{"compound": "InGaZnO₄ (amorphous, low density, 5.24 g/cm³)", "system": "In atom (bonded to 6 O; 3.52 Å from the defect) at an O vacancy (charge 0; the missing O was bonded to 1 In, 1 Ga and 1 Zn; nearest metals Ga at 1.4 Å, Zn at 1.8 Å, In at 2.2 Å, Zn at 3.0 Å and In at 3.5 Å)", "method": "LAK on r2SCAN geometries", "remark": "such values missed their lab check, which had only other elements; a learned potential made the glass; the sign means little, as η is near 1", "¹¹⁵In C_Q [MHz]": 184}
{"compound": "reaction Rh(cyclo[CH2CHCHCHCHCH])(EtCp)* → Rh(EtCp)* + cyclo[CH2CHCHCHCHCH]* on Rh(211)", "method": "harmonic transition-state theory on r2SCAN+rVV10//rev-vdW-DF2", "remark": "the same calculation in rev-vdW-DF2 missed its lab check on barriers; a bond is so stretched that an adsorbate may be little more than its pieces; the slab's lower magnetic state isn't used", "log10(k_1/s⁻¹), forward step, T = 200 °C": 9.3, "log10(k_1/s⁻¹), forward step, T = 300 °C": 9.9, "log10(k_1/s⁻¹), forward step, T = 400 °C": 10.4}
{"compound": "first transition state in the aqueous oxidation of the Si-H bond of Si(OSiH3)3-H (a cluster model of silicon's native oxide) by H2O2", "system": "3 further explicit waters, etchant at 1 mol/L, multistep oxidation; at this point: Si-O forms and 2 H transfers", "method": "B3LYP-D4/C-PCM", "Si–H(leaving group) distance [angstrom]": 1.485, "imaginary frequency magnitude [cm⁻¹]": 457, "Si-O distance (forming bond) [angstrom]": 1.848, "attack angle relative to the bond to the leaving group [°]": 80}
{"compound": "the gas-phase ion-pair formation e⁻ + c-C4F7 → C4F6⁺ (SMILES FC1(F)[C]C(F)(F)C1(F)F) (rearranged) + F⁻ + e⁻", "system": "parent molecule: heptafluorocyclobutyl radical", "method": "PBE0-D3(BJ)//ωB97X-D3(BJ)", "remark": "not checked against measurements", "0 K thermochemical threshold energy [eV]": 8.82}